With r²SCAN with independent particles and HSE06's gap, we obtain for AgPtPS2 (Cmc21) a spread of the onset of absorption between polarisations of 0.27 eV, an electronic permittivity by independent particles of 12.90, a limiting solar efficiency of a film 500 nm thick of 18.8 % and an absorption coefficient at 589 nm of 27.18 per μm. With DFT-r2SCAN, we obtain for MgB₂O₄ (Pbcn) a bulk modulus of 72 GPa. Calculations on YCr(BO3)2 (R-3) with Boltzmann equation in r²SCAN+U yield a share of the lattice thermal conductivity that is tunnelling between modes at 300 K by the Boltzmann equation in r2SCAN+U of 2.51 % and a mean width of the phonons, as a share of their frequency, at 300 K by the Boltzmann equation in r2SCAN+U of 1.16 %. Calculations on Ni₃Zn (Pm-3m) with DFT-r2SCAN yield a bulk modulus of 193 GPa. With DFT-r2SCAN, we obtain for Y₂MgSe₄ (Fd-3m) a volume of 28.1 Å³ per atom. Calculations on a (10-3) slab of Ag₂NiF₆ (P2₁/c) with DFT-r2SCAN yield a surface energy of 0.39 J/m². With r²SCAN+U, we obtain for BaNi2Sc8O15 (Cmc21) a calculated band gap of 4.09 eV. With r²SCAN+U, we obtain for Fe8O9 (P-1) a volume of 10.5 Å³ per atom. Calculations on a (01-14) slab of Zr₄N (P-3m1) with DFT-r2SCAN yield a work function of 3.14 eV. Calculations on Zr3TaFe8 (R3m) with DFT-r2SCAN yield a bulk modulus of 149 GPa. With DFT-r2SCAN, we obtain for MnNi₄Zn₃ (R-3m) a largest atomic moment of 3.66 μB, a magnetisation of 0.67 T, a size of the spin polarisation at Fermi level of 22 % and a lead of parallel spins over the best other order of 28 meV per magnetic atom. Calculations on GaOF (Pmn2₁) with DFT-HSE06 yield a complexity factor of the holes in HSE06 of 1.7, a hole mass in HSE06, in the lightest direction of 0.75 mₑ, a hole mass in HSE06, in the heaviest direction of 9.54 mₑ, a least vertical distance from the holes' band to the next, near its edge, in HSE06 of 0.87 eV, an assured complexity factor of the holes in HSE06 of 1.6 and an assured density-of-states mass of the holes in HSE06 of 2.03 mₑ.